First-principles data

transition-state theory on rev-vdW-DF2//r2SCAN+rVV10 predicts that H2 adsorbed on amorphous HfO₂ with adsorbed O-Ru(C₆H₆)(chd·H)* (OH density 6.7 per nm²) from the addition of Ru(C₆H₆)(chd) to O-H* with no gas-phase byproduct (1.19 nm² cell, gas at 10 Pa) (remark: not checked against measurements; one patch of a glass that a learned potential made) has a log10(θ) at adsorption-desorption equilibrium for the intact molecule, 250 °C, reactions ignored of -7.2.
transition-state theory on r2SCAN+rVV10 gives the reaction 2 C8H17S* → C16H34S* + S* at a full inhibitor layer of 1-octanethiol (bound by OctSH → C8H17S* + ½ H2; 5.6 per nm²) on bare TiN(100) (1.78 nm² cell) (remark: this method missed its lab check on layers' densities and losses; a higher saddle may lie on the way; other bonds change too; the products may lie far above their lowest places; with estimated vibrations) a common logarithm of the rate coefficient for the reverse process (per second) at 250 °C of 2.5.
transition-state theory on ωB97M-V//r2SCAN+rVV10 predicts that H2O adsorbed on a full inhibitor layer of 1,2,4-triazole (bound by triazole + NH2* → C2H2N3* + NH3; 3.4 per nm²) on amorphous Si₃N₄ with surface densities of 4.3 NH₂ and 4.3 NH per nm² (1.16 nm² cell, gas at 10 Pa) (remark: r2SCAN+rVV10 missed its lab check on layers' densities and losses; one patch of a glass that a learned potential made; the slab has a lower form) has a log10(θ) at adsorption-desorption equilibrium for the intact molecule, 250 °C, reactions ignored of -5.2.
transition-state theory on HSE06-D3(BJ)//r2SCAN+rVV10 predicts that the reaction O-[C10H23Si]* + HfCp(NMe2)3 → O-Hf(C5H5)(NMe2)2* + [C10H23Si]NMe2 (HfCp(NMe2)3 = (cyclopentadienyl)tris(dimethylamido)hafnium) at a full inhibitor layer of (dimethylamino)dimethyl(octyl)silane (bound by SiMe2(nOct)(NMe2) + H* → SiC10H23* + C2H7N; 2.8 per nm²) on a-SiO₂ with an OH site density of 4.1 sites/nm² (1.45 nm² cell, gas at 10 Pa) (remark: not checked against measurements; a higher saddle may lie on the way; an unconfirmed saddle; one patch of a glass that a learned potential made; the slab has a lower form; with estimated vibrations) has an activation energy for reaction out of the adsorbed state from the Arrhenius equation at 250 °C of 3.98 eV, a log10(k/s⁻¹) from the adsorbed state at 250 °C of -28.1 and a log10 of the reactive uptake coefficient at 250 °C of -37.9.
rev-vdW-DF2//r2SCAN+rVV10 gives the reaction [C4H9S]* + AlCl3 → Cl* + [C4H9S]AlCl2* at a full inhibitor layer of butanethiol (bound by BuSH → C4H9S* + ½ H2; 6.1 per nm²), less one molecule per cell, on clean tungsten (110) surface (1.48 nm² cell) (remark: not checked against measurements; the reference layer relaxed to a lower form; the top may be a constrained point on the way into the layer) an energy of the transition state with respect to the separated reactants of 0.15 eV.
transition-state theory on optB88-vdW//r2SCAN+rVV10 predicts that HfCl4 adsorbed on a full inhibitor layer of (dimethylamino)trimethylsilane (bound by SiMe3(NMe2) → SiC3H9* + C2H6N*; 1.1 per nm²) on Mo(110)-(2×1)-O (0.5 ML, threefold hollow sites) (1.82 nm² cell) (remark: not checked against measurements; with estimated vibrations) has an Arrhenius E_a for molecular desorption at 250 °C of 1.17 eV, a log10 of the first-order rate constant for molecular desorption in s⁻¹ at 150 °C of 3.4, a log10 of the first-order rate constant for molecular desorption in s⁻¹ at 250 °C of 6.1 and a log10 of the first-order rate constant for molecular desorption in s⁻¹ at 350 °C of 7.9.
transition-state theory on optB88-vdW//r2SCAN+rVV10 gives the reaction C3H4F3S* → C3H4F3* + S* at a full inhibitor layer of CF3C2H4SH (bound by CF3C2H4SH → C3H4SF3* + ½ H2; 6.1 per nm²) on clean copper (111) surface (1.48 nm² cell) (remark: r2SCAN+rVV10 missed its lab check on layers' densities and losses; a structure isn't fully relaxed; with estimated vibrations) an Arrhenius activation energy of the forward reaction at 250 °C of 1.37 eV, a log10(k_f/s⁻¹) at 250 °C of -0.1 and a log10 of the forward turnover frequency in s⁻¹ at 250 °C, neglecting the reverse reaction of -0.1.
transition-state theory on rev-vdW-DF2//r2SCAN+rVV10 predicts that the reaction Ru(EtCp)* + H2 → RuH* + EtCpH on amorphous MoO3 with 4.1 OH per nm² (a model of molybdenum's native oxide), carrying the product of O-H* + Ru(EtCp)(NC4H4) → O-Ru(EtCp)* + pyrrole (1.46 nm² cell, gas at 10 Pa) (remark: not checked against measurements; from a constrained structure, not a true saddle; one patch of a glass that a learned potential made; the precursor's own reaction is doubtful; with estimated vibrations) has a log10(k/s⁻¹) from the adsorbed state at 250 °C of 4.9.
transition-state theory on optB88-vdW//r2SCAN+rVV10 predicts that the reaction [C2H3O2]* + Ru(cymene)(chd) → [C2H3O2]Ru(cymene)* + chd (Ru(cymene)(chd) = (1,3-cyclohexadiene)(p-cymene)ruthenium) at a full inhibitor layer of acetic acid (bound by AcOH → C2H3O2* + ½ H2; 7.6 per nm²) on bare Ru(0001) (1.57 nm² cell, gas at 10 Pa) (remark: not checked against measurements; from a constrained structure, not a true saddle; the constraint may raise the top; with estimated vibrations) has a log10 of the reactive uptake coefficient at 250 °C of -27.8.
ωB97M-V//r2SCAN+rVV10 predicts that the reaction Ru(tmm)(CO)3 → Ru(tmm)(CO)2* + CO (Ru(tmm)(CO)3 = tricarbonyl(trimethylenemethane)ruthenium) at a full inhibitor layer of (dimethylamino)trimethylsilane (bound by SiMe3(NMe2) + H* → SiC3H9* + C2H7N; 3.3 per nm²) on Si0.5Ge0.5(100), with OH on each dimer's Si and H on its Ge, on alternate sides of the row (1.22 nm² cell) (remark: not checked against measurements; from a constrained structure, not a true saddle; one random arrangement of the alloy) has an energy of the transition state with respect to the separated reactants of 5.72 eV, an E_a from the adsorbed state of 6.25 eV and an increase in TS energy caused by the inhibitor, relative to the uninhibited surface, each at its best site of 4.75 eV.